r2SCAN and r2SCAN+rVV10 gives chalcopyrite LiInSe2 (I-42d, #122) (remark: signs depend on the cell's orientation) a r63 Pockels coefficient of -3.77 pm/V and a r41 Pockels coefficient of -2.75 pm/V. DFT-r2SCAN gives ordered BeSn0.5Si0.5As2 (I-4, #82) a centroid of the Be-projected phonon DOS of 468 cm⁻¹, a centroid of the Sn-projected phonon DOS of 146 cm⁻¹, a centroid of the Si-projected phonon DOS of 340 cm⁻¹ and a centroid of the As-projected phonon DOS of 180 cm⁻¹. r2SCAN+rVV10 gives Al2Se3 (Imm2, #44) (temp. 300 K) a median group velocity of heat-carrying phonons along the direction of highest thermal conductivity of 1.8 km/s and a median τ of heat-carrying phonons along the κ_max direction of 18 ps. DFT-r2SCAN predicts that KNpN2 (C2/m) (at 600 K) has a phonon thermal conductivity along the a axis of 6.4 W/m·K, a lattice thermal conductivity along the b axis of 4.3 W/m·K and a c-axis lattice thermal conductivity of 2.2 W/m·K. r2SCAN+U gives Ta2VO6 (C2/m, #12) (temp. 600 K) a 50% quantile of the κ_L-weighted phonon frequency distribution for a 100 nm grain size of 79 cm⁻¹ and a 90% quantile of the κ_L-weighted phonon frequency distribution for a 100 nm grain size of 486 cm⁻¹. DFT-r2SCAN predicts that Ga 2p in Heusler Co2MnGa (reference: gallium, in space group 64) has a binding energy below the Fermi energy of 1115.54 eV, a binding energy shift ΔE_B of -0.86 eV, an initial-state shift of -0.97 eV and a core-level shift due to final-state effects of 0.11 eV. r2SCAN+U gives 1:2 ordered perovskite Ba3NiNb2O9 (temp. 600 K) a median free path of the heat carriers of 14 nm, a v_median of heat-carrying phonons of 2.9 km/s and a median phonon lifetime (heat-carrying modes) of 4.7 ps. DFT-r2SCAN gives ordered Mg0.8Cd0.2S (I-4m2, #119) (temp. 600 K) a median free path of the heat carriers of 16 nm, a v_median of heat-carrying phonons of 2.7 km/s and a median phonon lifetime (heat-carrying modes) of 6.3 ps. r2SCAN+rVV10 gives CdSbP (C2, #5) an energy of the nonpolar reference structure relative to the polar phase of 291 meV per atom. HSE06 with spin–orbit coupling gives p-type carriers in Sr2RuH6 (Fm-3m, #225) (remark: The holes are so heavy that they may hop rather than move in bands, which the calculation assumes) a peak τ-scaled power factor σS²/τ at room temperature of 2.5 ×10¹⁰ W/(m K² s), a peak τ-scaled power factor σS²/τ at 600 K of 3.0 ×10¹⁰ W/(m K² s) and a peak τ-scaled power factor σS²/τ at 900 K of 4.5 ×10¹⁰ W/(m K² s). r2SCAN and HSE06 gives Na6MnS4 (P6_3mc, #186) a largest thickness-shear coupling k² of 4.0 %, a largest thin-film piezoelectric coefficient e_31,f of 0.28 C m⁻² and an energy harvesting figure of merit in the optimum orientation of 1.1 GPa. r2SCAN+U gives AgCrF6 (P-1, #2) an enthalpy of formation of -2.2 eV/atom.